Zr₅CuSn₃ in No. 193, r2SCAN-optimized geometry / HSE06 + Boltzmann transport with a constant relaxation time (remark: the same calculation in r2SCAN missed its lab check on Hall coefficients for a constant mean free path; a component's sign depends on the scattering that is assumed; may not be converged; so anisotropic that a polycrystal's value can lie far from the mean) / ordinary weak-field Hall coefficient at 295 K (negative if electron-like) (field along a) -1.26 ×10⁻¹⁰ m³/C / ordinary weak-field Hall coefficient at 295 K (negative if electron-like) (field along c) 7.49 ×10⁻¹⁰ m³/C / ordinary weak-field Hall coefficient at 295 K (negative if electron-like) (averaged over directions) 1.66 ×10⁻¹⁰ m³/C
monoclinic HfO2 in P21/c, Nb on Hf's site, charge -1, spin 1, about C1 symmetry, nucleus: Hf with 7 O at 2.06 to 2.25 Å, 3.38 Å from the atom with the most spin / PBEsol on HSE06 geometries / net spin on the atom (in its Voronoi cell) 0.025 electrons
amorphous form of InGaZnO₄, Zn atom (bonded to 4 O; 3.88 Å from the defect) at an O vacancy (charge +2; the missing O was bonded to 3 In; nearest metals In at 2.1 Å, In at 2.2 Å, In at 2.2 Å, Zn at 3.0 Å and In at 3.2 Å) / LAK on r2SCAN geometries (remark: such values missed their lab check; a learned potential made the glass) / quadrupole coupling C_Q of ⁶⁷Zn 21.9 MHz
clean NiAl(110), C atom (bonded to 3 H and N) of intact adsorbed MeNH2, coverage 1.08 × 10¹⁴ cm⁻² / RPBE ΔSCF on r2SCAN+rVV10 geometries (remark: not checked against measurements) / core-level C 1s binding-energy shift (relative to C bonded to 3 H and N in gaseous MeNH2, after adding the adsorbate-free surface's work function) -0.71 eV
surface step [AlH₂(Me-amd)]_ads → [AlH₂]_ads + [Me-amd]_ads on the Rh(111) facet, Me-amd: N,N'-dimethylacetamidinate / harmonic transition-state theory on optB88-vdW//rev-vdW-DF2 (remark: the same calculation in rev-vdW-DF2 missed its lab check on barriers; a bond is so stretched that an adsorbate may be little more than its pieces) / log10 of the forward rate constant in s⁻¹ (200 °C) 3.0 / log10 of the forward rate constant in s⁻¹ (300 °C) 4.1 / log10 of the forward rate constant in s⁻¹ (400 °C) 5.0 / log10 of the backward rate constant in s⁻¹ (300 °C, per site at unit coverages) 11.4
gas-phase dissociation AuMe(CNMe) → AuMe + CNMe, CNMe: methyl isocyanide / B2GP-PLYP-D3(BJ)//ωB97X-D3(BJ) (remark: not checked against measurements) / bond dissociation energy at 0 K 1.89 eV
clean (0001) surface of ruthenium, surface Ru atom (bonded to 9 Ru, and to Si of the adsorbate; level with the adsorbate-free surface's top heavy atom) beside the adsorbed product of the step SiMe3(NMe2) → SiMe3* + NMe2*, coverage 0.99 × 10¹⁴ cm⁻² / r2SCAN ΔSCF on r2SCAN+rVV10 geometries (remark: its lab check passed, but had no case like this; the product may have lower forms) / core-level Ru 3d5/2 binding energy (from the Fermi level, calibrated to one measured line) 279.56 eV / core-level Ru 3d5/2 binding-energy shift (relative to the substrate's own line) -0.43 eV / initial-state part of the Ru 3d5/2 shift (relative to the substrate's own line) -0.47 eV / final-state (screening) part of the Ru 3d5/2 shift (relative to the substrate's own line) 0.04 eV
coherent, periodic multilayer of rock-salt-type SrO and BaO with layers parallel to (001), layers alternately 1 and 1 cation planes thick, unstressed cell, SG P4/mmm / r2SCAN+rVV10 (remark: not checked against measurements; its symmetry isn't settled) / calculated band gap 2.53 eV
gas-phase reaction P(iPr)3 → PH(iPr)2 + propene / PBE0-D3(BJ) (remark: not checked against measurements) / activation enthalpy at 298 K (one step) 280.2 kJ/mol / activation entropy at 298 K and 1 bar (one step) 4 J/(mol K)
reaction AlClI⁺(g) → AlCl⁺(g) + I(g) / ωB97M-V//ωB97X-D3(BJ) (remark: not checked against measurements) / dissociation energy at 0 K 3.22 eV
gas-phase dissociation Zr(NEtMe)2 → Zr(NEtMe) + NEtMe / PBE0-D3(BJ)//ωB97X-D3(BJ) (remark: not checked against measurements; a ground state's spin is unsure) / bond dissociation energy at 0 K 3.88 eV
alpha-germanium(II) selenide in No. 62, phosphorus dopant on a selenium site / DD-RSH-CAM / distance from the P atom to its nearest neighbour, Ge (charge 0) 2.39 Å / displacement of the P atom from the lattice site (charge 0) 0.11 Å / distance from the P atom to its nearest neighbour, Ge (charge -1) 2.42 Å / displacement of the P atom from the lattice site (charge -1) 0.13 Å
amorphous indium gallium zinc oxide (In:Ga:Zn = 3:2:1 in atomic ratio) with interstitial oxygen, at a site where it rests at charge 0 as a peroxide ion, with O bonded to Ga at 1.93 Å, In at 2.28 Å, and O bonded to In at 2.25 Å / HSE06 (relaxed in HSE06) (remark: a learned potential made the glass; not checked against measurements, and a related check on crystals missed; the RPA puts such levels lower in energy; one site in one model; includes a lasting rearrangement of the glass) / transition level below conduction band (0/-2) 0.79 eV
isolated system of one neutral lithium atom and one neutral tantalum atom, lowest-energy electronic solution found, classical scattering integral over the repulsive part of the pair potential, energy as ECM / scalar-relativistic Hartree-Fock (remark: not checked against measurements) / momentum-transfer cross section (at 100 eV) 2.16 Å² / momentum-transfer cross section (at 300 eV) 1.14 Å² / momentum-transfer cross section (at 1000 eV) 0.512 Å² / momentum-transfer cross section (at 3000 eV) 0.216 Å²
cobalt metal (Co) in No. 194, diffusion of interstitial boron, ferromagnetic, in the slowest direction, along [001] / RPBE + harmonic transition-state theory (remark: this method missed its lab check on diffusivities) / log10 of the diffusivity in m²/s (100 °C) -22.8 / log10 of the diffusivity in m²/s (400 °C) -15.4 / log10 of the diffusivity in m²/s (800 °C) -11.9 / activation energy of diffusion (Arrhenius slope at 400 °C) 1.23 eV / log10 of the diffusion prefactor D0 in m²/s (400 °C) -6.2
amorphous Si₃N₄ slab terminated by NH₂ (4.3 nm⁻²) and NH (4.3 nm⁻²), Si atom (bonded to H and 3 Cl, and to N of the surface) of intact adsorbed SiHCl3, coverage 0.86 × 10¹⁴ cm⁻² / HSE06 ΔSCF on r2SCAN+rVV10 geometries (remark: its lab check passed, but had no case like this; one small patch, and a learned potential made the glass; the surface is metastable, as it has a lower form) / core-level Si 2p3/2 binding energy (from the vacuum level of the adsorbate-free surface, calibrated to one measured line) 106.95 eV / core-level Si 2p3/2 binding-energy shift (relative to the substrate's own line) 1.69 eV
an O vacancy near the interface of amorphous Al2O3 on amorphous InGa3Zn2O8, 1.7 Å into the amorphous InGa3Zn2O8 from interface 2, total charge 0, reaction: the O vacancy + H2 → 2 H on its cations / r2SCAN + transition-state theory with a kT/h prefactor (remark: one path at one site in one model; more than one step, with one saddle converged; not checked against measurements) / log10 of the zero-point-corrected forward rate per second (at 125 °C) 0.8 / log10 of the zero-point-corrected forward rate per second (at 400 °C) 6.0 / log10 of the zero-point-corrected reverse rate per second (at 125 °C) -0.9 / log10 of the zero-point-corrected reverse rate per second (at 400 °C) 5.0
Au in Fm-3m, free-standing 0.44 nm thick (110) film, 3 atomic layers / PBEsol on rescaled r2SCAN geometries (remark: not checked against measurements) / excess energy over the bulk crystal (0 K) 0.630 eV/atom / excess energy per nominal surface area (0 K) 1.28 J/m²
wurtzite aluminium nitride, sulfur dopant on a nitrogen site, 1E20 defects/cc, defect charge +1, free-carrier scattering off / PBEsol (partly with r2SCAN force constants) + T-matrix and Boltzmann transport (remark: the same calculation in r2SCAN missed its lab check on dopants that give free carriers; the defect's scattering is probably a little low) / lattice thermal conductivity at 300 K (perpendicular to c) 176 W/(m K) / lattice thermal conductivity at 300 K (along c) 166 W/(m K)
first transition state in the aqueous oxidation of the Si-Si bond of SiH2(OH)-SiH2OH (a cluster model of silicon) by H2O2, 3 further explicit waters, etchant at 1 mol/L, multistep oxidation; at this point: Si-O forms and 3 H transfers / ωB97M-V/SMD//B3LYP-D4 / Si-Si Wiberg bond order (bond to the leaving group) 0.91 / intrinsic atomic orbital charge on the central Si 0.87 e / intrinsic atomic orbital charge on the leaving Si 0.71 e / Si-O Wiberg bond order (forming bond) 0.44
Si on S's site in free-standing monolayer 1T-HfS2 / rev-vdW-DF2 (remark: such values missed their lab check) / transition level above valence band (0/-1) 1.03 eV / transition level below conduction band (0/-1) 0.19 eV / transition level relative to the vacuum level (0/-1) -5.49 eV / transition level above valence band (-1/-2) 1.41 eV / transition level below conduction band (-1/-2) -0.19 eV / transition level relative to the vacuum level (-1/-2) -5.11 eV
e + GeCl₂(pyridine) → GeCl₂⁻ + pyridine (dissociative attachment, gas phase), py: pyridine / PBE0-D3(BJ)//ωB97X-D3(BJ) (remark: not checked against measurements) / thermochemical threshold energy at 0 K -0.47 eV
IrCuB in No. 43, r²SCAN geometry, c < a < b setting / DFT (r2SCAN) / mean Fermi velocity 4.69 ×10⁵ m/s
surface reaction cyclo[C(CH₂CH₃)CH₂CH₂CH₂CHCH](ads) → cyclo[C(CH₂CH₃)CH₂CH₂CHCHCH](ads) + H(ads) on Mo(111) / rev-vdW-DF2 / C-H distance in the transition state (breaking bond) 1.51 Å / magnitude of the transition state's imaginary frequency (rigid slab) 854 cm-1 / net Bader charge on the adsorbate in the transition state -1.02 e / zero-point correction to the forward barrier -0.13 eV